formula	space group	method	remark	result
BaSr2MgSi2O8	P-3m1	diffusion Monte Carlo on cohesion (with LDA's fixed nodes)	-	diffusion Monte Carlo cohesive energy 6.03 eV/atom
Bi2NiO6	P42/mnm	r2SCAN+U	not an altermagnet	maximum spin polarization of the current over all directions 0.00 %; maximum altermagnetic splitting ΔE_max 0.00 eV; avg. altermagnetic splitting ΔE_avg 0.000 eV